First-principles data

| Crystal | Symmetry | Method | Result |
|---|---|---|---|
| AcAl3 | P6_3/mmc | DFT-r2SCAN | transport spin polarisation P_t (negative for minority spin) 0.00 %; minimum plasma frequency over all directions 2.69 eV; plasma frequency maximized over polarization directions 4.77 eV; product of bulk resistivity and electron mean free path 24.3 10⁻¹⁶ Ω m²; best-axis ρλ product 14.0 10⁻¹⁶ Ω m²; product of bulk resistivity and mean free path along the least favourable axis 38.8 10⁻¹⁶ Ω m² |
| BiIn2Te3 | P-3m1 | r2SCAN+rVV10 | transport spin polarisation P_t (negative for minority spin) 0.00 %; rms group velocity of electrons at the Fermi energy 6.96 10⁵ m/s; minimum plasma frequency over all directions 4.08 eV; product of bulk resistivity and electron mean free path 21.6 10⁻¹⁶ Ω m²; best-axis ρλ product 20.9 10⁻¹⁶ Ω m²; product of bulk resistivity and mean free path along the least favourable axis 21.9 10⁻¹⁶ Ω m² |
| SrRh4Si3 | P4/mmm | DFT-r2SCAN | transport spin polarisation P_t (negative for minority spin) 0.00 %; minimum plasma frequency over all directions 4.24 eV; plasma frequency maximized over polarization directions 4.32 eV; product of bulk resistivity and electron mean free path 16.6 10⁻¹⁶ Ω m²; best-axis ρλ product 15.9 10⁻¹⁶ Ω m²; product of bulk resistivity and mean free path along the least favourable axis 17.0 10⁻¹⁶ Ω m² |
| KPd2Pb | Pmmn | DFT-r2SCAN | transport spin polarisation P_t (negative for minority spin) 0.00 %; minimum plasma frequency over all directions 1.25 eV; plasma frequency maximized over polarization directions 6.12 eV; product of bulk resistivity and electron mean free path 20.6 10⁻¹⁶ Ω m²; best-axis ρλ product 10.4 10⁻¹⁶ Ω m²; product of bulk resistivity and mean free path along the least favourable axis 141.6 10⁻¹⁶ Ω m² |
| Ti3MoB4 | Pm | DFT-r2SCAN | transport spin polarisation P_t (negative for minority spin) 0.00 %; minimum plasma frequency over all directions 2.59 eV; plasma frequency maximized over polarization directions 4.81 eV; product of bulk resistivity and electron mean free path 14.9 10⁻¹⁶ Ω m²; best-axis ρλ product 8.6 10⁻¹⁶ Ω m²; product of bulk resistivity and mean free path along the least favourable axis 27.4 10⁻¹⁶ Ω m² |
| Y2Rh3In | P-3m1 | DFT-r2SCAN | transport spin polarisation P_t (negative for minority spin) 0.00 %; minimum plasma frequency over all directions 2.86 eV; plasma frequency maximized over polarization directions 2.98 eV; product of bulk resistivity and electron mean free path 27.5 10⁻¹⁶ Ω m²; best-axis ρλ product 26.7 10⁻¹⁶ Ω m²; product of bulk resistivity and mean free path along the least favourable axis 29.2 10⁻¹⁶ Ω m² |
| Sc2BiTe | P6_3/mmc | DFT-r2SCAN | transport spin polarisation P_t (negative for minority spin) 0.00 %; minimum plasma frequency over all directions 2.72 eV; plasma frequency maximized over polarization directions 3.23 eV; product of bulk resistivity and electron mean free path 21.3 10⁻¹⁶ Ω m²; best-axis ρλ product 19.8 10⁻¹⁶ Ω m²; product of bulk resistivity and mean free path along the least favourable axis 25.0 10⁻¹⁶ Ω m² |
| Sc3TlN | Pm-3m | DFT-r2SCAN | transport spin polarisation P_t (negative for minority spin) 0.00 %; minimum plasma frequency over all directions 2.92 eV; plasma frequency maximized over polarization directions 2.92 eV; product of bulk resistivity and electron mean free path 20.3 10⁻¹⁶ Ω m²; best-axis ρλ product 20.3 10⁻¹⁶ Ω m²; product of bulk resistivity and mean free path along the least favourable axis 20.3 10⁻¹⁶ Ω m² |
| ScZrN2 | R-3m | DFT-r2SCAN | transport spin polarisation P_t (negative for minority spin) 0.00 %; minimum plasma frequency over all directions 6.30 eV; plasma frequency maximized over polarization directions 6.54 eV; product of bulk resistivity and electron mean free path 10.6 10⁻¹⁶ Ω m²; best-axis ρλ product 10.6 10⁻¹⁶ Ω m²; product of bulk resistivity and mean free path along the least favourable axis 10.7 10⁻¹⁶ Ω m² |
| SiTe2 (silicon ditelluride) | P-3m1 | DFT-r2SCAN | transport spin polarisation P_t (negative for minority spin) 0.00 %; minimum plasma frequency over all directions 2.42 eV; plasma frequency maximized over polarization directions 4.27 eV; product of bulk resistivity and electron mean free path 21.2 10⁻¹⁶ Ω m²; best-axis ρλ product 16.5 10⁻¹⁶ Ω m²; product of bulk resistivity and mean free path along the least favourable axis 48.9 10⁻¹⁶ Ω m² |
| TiNiSi-type HoPdAl | - | DFT-r2SCAN | transport spin polarisation P_t (negative for minority spin) 0.00 %; minimum plasma frequency over all directions 2.86 eV; plasma frequency maximized over polarization directions 4.14 eV; product of bulk resistivity and electron mean free path 19.7 10⁻¹⁶ Ω m²; best-axis ρλ product 15.9 10⁻¹⁶ Ω m²; product of bulk resistivity and mean free path along the least favourable axis 26.7 10⁻¹⁶ Ω m² |
| Zr2NiCu | P2_1/m | DFT-r2SCAN | transport spin polarisation P_t (negative for minority spin) 0.00 %; minimum plasma frequency over all directions 2.23 eV; plasma frequency maximized over polarization directions 2.88 eV; product of bulk resistivity and electron mean free path 21.5 10⁻¹⁶ Ω m²; best-axis ρλ product 19.0 10⁻¹⁶ Ω m²; product of bulk resistivity and mean free path along the least favourable axis 28.5 10⁻¹⁶ Ω m² |
| Ba5SiI4 | I4/m | DFT-r2SCAN | transport spin polarisation P_t (negative for minority spin) 0.00 %; minimum plasma frequency over all directions 2.54 eV; plasma frequency maximized over polarization directions 3.13 eV; product of bulk resistivity and electron mean free path 35.3 10⁻¹⁶ Ω m²; best-axis ρλ product 28.1 10⁻¹⁶ Ω m²; product of bulk resistivity and mean free path along the least favourable axis 40.4 10⁻¹⁶ Ω m² |
| Pd5ZnAs | P4/mmm | DFT-r2SCAN | transport spin polarisation P_t (negative for minority spin) 0.00 %; minimum plasma frequency over all directions 4.56 eV; plasma frequency maximized over polarization directions 5.50 eV; product of bulk resistivity and electron mean free path 15.1 10⁻¹⁶ Ω m²; best-axis ρλ product 11.6 10⁻¹⁶ Ω m²; product of bulk resistivity and mean free path along the least favourable axis 17.7 10⁻¹⁶ Ω m² |
| Sc10In3Te3 | P-62m | r2SCAN+rVV10 | transport spin polarisation P_t (negative for minority spin) 0.00 %; rms group velocity of electrons at the Fermi energy 2.04 10⁵ m/s; minimum plasma frequency over all directions 1.26 eV; product of bulk resistivity and electron mean free path 50.3 10⁻¹⁶ Ω m²; best-axis ρλ product 33.6 10⁻¹⁶ Ω m²; product of bulk resistivity and mean free path along the least favourable axis 67.0 10⁻¹⁶ Ω m² |
| Y5Si2Bi2 | Cmce | r2SCAN+rVV10 | transport spin polarisation P_t (negative for minority spin) 0.00 %; rms group velocity of electrons at the Fermi energy 2.50 10⁵ m/s; minimum plasma frequency over all directions 1.20 eV; product of bulk resistivity and electron mean free path 38.7 10⁻¹⁶ Ω m²; best-axis ρλ product 31.4 10⁻¹⁶ Ω m²; product of bulk resistivity and mean free path along the least favourable axis 71.7 10⁻¹⁶ Ω m² |
| Sc2Mg2Rh | I4/mmm | DFT-r2SCAN | transport spin polarisation P_t (negative for minority spin) 0.00 %; minimum plasma frequency over all directions 2.87 eV; plasma frequency maximized over polarization directions 4.27 eV; product of bulk resistivity and electron mean free path 16.7 10⁻¹⁶ Ω m²; best-axis ρλ product 14.4 10⁻¹⁶ Ω m²; product of bulk resistivity and mean free path along the least favourable axis 25.1 10⁻¹⁶ Ω m² |
| Rh2SnSi | Pmmn | DFT-r2SCAN | transport spin polarisation P_t (negative for minority spin) 0.00 %; minimum plasma frequency over all directions 4.12 eV; plasma frequency maximized over polarization directions 6.21 eV; product of bulk resistivity and electron mean free path 14.0 10⁻¹⁶ Ω m²; best-axis ρλ product 11.1 10⁻¹⁶ Ω m²; product of bulk resistivity and mean free path along the least favourable axis 22.6 10⁻¹⁶ Ω m² |
| ZrNbB2 | Amm2 | DFT-r2SCAN | transport spin polarisation P_t (negative for minority spin) 0.00 %; minimum plasma frequency over all directions 3.25 eV; plasma frequency maximized over polarization directions 6.41 eV; product of bulk resistivity and electron mean free path 13.0 10⁻¹⁶ Ω m²; best-axis ρλ product 7.0 10⁻¹⁶ Ω m²; product of bulk resistivity and mean free path along the least favourable axis 24.1 10⁻¹⁶ Ω m² |
| MgHf2N3 | Immm | DFT-r2SCAN | transport spin polarisation P_t (negative for minority spin) 0.00 %; minimum plasma frequency over all directions 4.58 eV; plasma frequency maximized over polarization directions 5.92 eV; product of bulk resistivity and electron mean free path 14.8 10⁻¹⁶ Ω m²; best-axis ρλ product 11.7 10⁻¹⁶ Ω m²; product of bulk resistivity and mean free path along the least favourable axis 18.8 10⁻¹⁶ Ω m² |
| Ca3Bi4O12 | Im-3m | DFT-r2SCAN | transport spin polarisation P_t (negative for minority spin) 0.00 %; minimum plasma frequency over all directions 3.04 eV; plasma frequency maximized over polarization directions 3.04 eV; product of bulk resistivity and electron mean free path 46.1 10⁻¹⁶ Ω m²; best-axis ρλ product 46.1 10⁻¹⁶ Ω m²; product of bulk resistivity and mean free path along the least favourable axis 46.1 10⁻¹⁶ Ω m² |
| V3C | P6_322 | DFT-r2SCAN | transport spin polarisation P_t (negative for minority spin) 0.00 %; minimum plasma frequency over all directions 2.61 eV; plasma frequency maximized over polarization directions 3.80 eV; product of bulk resistivity and electron mean free path 13.9 10⁻¹⁶ Ω m²; best-axis ρλ product 9.8 10⁻¹⁶ Ω m²; product of bulk resistivity and mean free path along the least favourable axis 17.6 10⁻¹⁶ Ω m² |
| Ba4Nb14O23 | Cmmm | DFT-r2SCAN | transport spin polarisation P_t (negative for minority spin) 0.00 %; minimum plasma frequency over all directions 1.05 eV; plasma frequency maximized over polarization directions 2.94 eV; product of bulk resistivity and electron mean free path 41.8 10⁻¹⁶ Ω m²; best-axis ρλ product 19.9 10⁻¹⁶ Ω m²; product of bulk resistivity and mean free path along the least favourable axis 94.9 10⁻¹⁶ Ω m² |
| CaPdIn4 | Cmcm | DFT-r2SCAN | transport spin polarisation P_t (negative for minority spin) 0.00 %; minimum plasma frequency over all directions 4.43 eV; plasma frequency maximized over polarization directions 6.03 eV; product of bulk resistivity and electron mean free path 16.7 10⁻¹⁶ Ω m²; best-axis ρλ product 13.2 10⁻¹⁶ Ω m²; product of bulk resistivity and mean free path along the least favourable axis 21.2 10⁻¹⁶ Ω m² |